SG4 predicts that HP3-SiS2 ((100) in-plane biaxial strain of -1.6%) has a ΔE vs. the undeformed cell of 2.741 meV atom⁻¹ and a mean in-plane stress σ_∥ (positive = tensile) of -1.220 GPa. r2SCAN+rVV10 predicts that 2H-WSe2 ((0001) in-plane biaxial strain of +1.5%) has a ΔE vs. the undeformed cell of 6.747 meV atom⁻¹ and a mean in-plane stress σ_∥ (positive = tensile) of 3.442 GPa. SOGGA predicts that AlPO4 (space group P21, #4) ((001) in-plane biaxial strain of +1.2%) has a ΔE vs. the undeformed cell of -0.064 meV atom⁻¹ and a mean in-plane stress σ_∥ (positive = tensile) of 0.304 GPa. DFT-PBEsol predicts that zinc-blende ZnSe ((110) in-plane biaxial strain of -2%) has a ΔE vs. the undeformed cell of 7.225 meV atom⁻¹ and a mean in-plane stress σ_∥ (positive = tensile) of -2.447 GPa. Stillinger-Weber (force field) predicts that ordered ZnS0.5Se0.25Te0.25 (space group Pm, #6) (under uniaxial strain of -0.8% in the [100] direction) has a ΔE vs. the undeformed cell of 0.489 meV atom⁻¹ and a uniaxial tensile stress (negative in compression) of -0.813 GPa. r2SCAN+D3(BJ) predicts that wolframite-type TaScO4 (under uniaxial strain of -1% in the [100] direction) has a ΔE vs. the undeformed cell of 0.599 meV atom⁻¹ and a uniaxial tensile stress (negative in compression) of -1.637 GPa. PET-OMat-S+D3(BJ) (machine-learned potential) predicts that MgGaAlSeS2Te (space group P1) (+1.6% biaxial strain in the (001) plane, other dimensions held) has a ΔE vs. the undeformed cell of 3.218 meV atom⁻¹ and a mean in-plane stress σ_∥ (positive = tensile) of 1.270 GPa. GFN1-xTB (tight binding) gives cubic TiS2 (space group Fd-3m) (+4.5% shear strain between [110] and [001]) a ΔE vs. the undeformed cell of 3.007 meV atom⁻¹ and a shear stress τ of 1.132 GPa. SevenNet-l3i5 (machine-learned potential) gives Al2BP3 (space group P3m1, #156) ((0001) in-plane biaxial strain of -0.5%) a ΔE vs. the undeformed cell of 0.397 meV atom⁻¹ and a mean in-plane stress σ_∥ (positive = tensile) of -0.739 GPa. r2SCAN+D3(BJ) predicts that ordered Zr1.5Ti1.5Te2 (space group Amm2, #38) (under uniaxial strain of -1% in the [100] direction) has a ΔE vs. the undeformed cell of 1.426 meV atom⁻¹ and a uniaxial tensile stress (negative in compression) of -1.877 GPa. PET-MAD-S 1.6 (machine-learned potential) predicts that cubic BAs (under uniaxial strain of +1.5% in the [001] direction) has a ΔE vs. the undeformed cell of 2.305 meV atom⁻¹ and a uniaxial tensile stress (negative in compression) of 3.494 GPa. DFT-PBEsol predicts that ScVO4 (space group P2/c) (-2.4% uniaxial strain along [010], other dimensions held) has a ΔE vs. the undeformed cell of 3.755 meV atom⁻¹ and a uniaxial tensile stress (negative in compression) of -5.266 GPa. DFT-PBEsol gives 15R-ZnS (space group R3m, #160) (under uniaxial strain of -4.5% in the [1-100] direction) a ΔE vs. the undeformed cell of 11.46 meV atom⁻¹ and a uniaxial tensile stress (negative in compression) of -4.118 GPa. GFN1-xTB (tight binding) gives B2NP (space group P3m1, #156) (under biaxial strain of +3% in the (10-10) plane, other dimensions fixed) a ΔE vs. the undeformed cell of 28.04 meV atom⁻¹ and a mean in-plane stress σ_∥ (positive = tensile) of 15.73 GPa. DFT-PBEsol predicts that ordered In0.2Al0.8P (space group Imm2, #44) (+6.75% [100]/[001] shear strain) has a ΔE vs. the undeformed cell of 16.84 meV atom⁻¹ and a shear stress τ of 3.749 GPa. r2SCAN+rVV10 predicts that GaCa3O (space group Pm-3m, #221) ((001) in-plane biaxial strain of -1.6%) (remark: doubtful: the k-mesh, or the interpolation on it, may be too coarse) has a ΔE vs. the undeformed cell of 4.417 meV atom⁻¹ and a mean in-plane stress σ_∥ (positive = tensile) of -1.742 GPa. DFT-r2SCAN gives ordered MgIn1.5Ga0.5O4 (space group R-3m, #166) ((11-20) in-plane biaxial strain of -2.4%) a ΔE vs. the undeformed cell of 12.06 meV atom⁻¹ and a mean in-plane stress σ_∥ (positive = tensile) of -6.635 GPa. DFT-PBEsol gives hexagonal-diamond Ge (space group P63/mmc, #194) (+1.5% [0001]/[11-20] shear strain) a ΔE vs. the undeformed cell of 0.592 meV atom⁻¹ and a shear stress τ of 0.571 GPa. WC gives IrTaSi (space group F-43m, #216) ((001) in-plane biaxial strain of -1.5%) a ΔE vs. the undeformed cell of 7.033 meV atom⁻¹ and a mean in-plane stress σ_∥ (positive = tensile) of -4.192 GPa. PET-OMAD-S (machine-learned potential) predicts that A15 IrV3 ((111) in-plane biaxial strain of +2.4%) has a ΔE vs. the undeformed cell of 18.01 meV atom⁻¹ and a mean in-plane stress σ_∥ (positive = tensile) of 8.803 GPa. DFT-r2SCAN predicts that LiNbO3-type TiMgO3 (space group R3c, #161) (under uniaxial strain of +2% in the [11-20] direction, other dimensions fixed) has a ΔE vs. the undeformed cell of 4.111 meV atom⁻¹ and a uniaxial tensile stress (negative in compression) of 6.357 GPa. r2SCAN-L gives rutile GeO2 (under uniaxial strain of +1% in the [110] direction) a ΔE vs. the undeformed cell of 1.006 meV atom⁻¹ and a uniaxial tensile stress (negative in compression) of 4.008 GPa. PET-OMat-S (machine-learned potential) gives Mg2NF (space group I41/amd, #141) ((110) in-plane biaxial strain of -2%) a ΔE vs. the undeformed cell of 6.669 meV atom⁻¹ and a mean in-plane stress σ_∥ (positive = tensile) of -4.868 GPa. DFT-r2SCAN gives AgLi4Cl5 (space group R3m, #160) (under uniaxial strain of +2% in the [1-100] direction) a ΔE vs. the undeformed cell of 0.529 meV atom⁻¹ and a uniaxial tensile stress (negative in compression) of 0.401 GPa. optB88-vdW gives HfSeH2 (space group R-3m) (-3% biaxial strain in the (0001) plane) a ΔE vs. the undeformed cell of 20.00 meV atom⁻¹ and a mean in-plane stress σ_∥ (positive = tensile) of -8.879 GPa. DFT-r2SCAN predicts that Cd4RbP2As (space group R-3m, #166) ((0001) in-plane biaxial strain of +0.5%) has a ΔE vs. the undeformed cell of 0.440 meV atom⁻¹ and a mean in-plane stress σ_∥ (positive = tensile) of 0.539 GPa. PET-OMat-S (machine-learned potential) gives K3P (space group P63/mmc) (+2.4% biaxial strain in the (0001) plane) a ΔE vs. the undeformed cell of 4.215 meV atom⁻¹ and a mean in-plane stress σ_∥ (positive = tensile) of 0.733 GPa. rev-vdW-DF2 gives As2Se3 (space group R-3m, #166) ((0001) in-plane biaxial strain of +3.6%) a ΔE vs. the undeformed cell of 18.66 meV atom⁻¹ and a mean in-plane stress σ_∥ (positive = tensile) of 3.459 GPa. DFT-PBEsol predicts that Hg2Cd4STe5 (space group P3m1, #156) ((0001) in-plane biaxial strain of -2%) has a ΔE vs. the undeformed cell of 6.169 meV atom⁻¹ and a mean in-plane stress σ_∥ (positive = tensile) of -1.535 GPa. PET-OMAD-S+D3(BJ) (machine-learned potential) predicts that WMoS4 (space group P-6m2) (-1% uniaxial strain along [11-20]) has a ΔE vs. the undeformed cell of 1.166 meV atom⁻¹ and a uniaxial tensile stress (negative in compression) of -2.342 GPa. r2SCAN+rVV10 predicts that NiCaBa (space group P21/m, #11) (under uniaxial strain of -1% in the [100] direction) has a ΔE vs. the undeformed cell of 0.161 meV atom⁻¹ and a uniaxial tensile stress (negative in compression) of -0.150 GPa. r2SCAN+D3(BJ) predicts that GaTe (space group R-3m, #166) (under uniaxial strain of +1.5% in the [11-20] direction, other dimensions fixed) has a ΔE vs. the undeformed cell of 1.591 meV atom⁻¹ and a uniaxial tensile stress (negative in compression) of 1.099 GPa.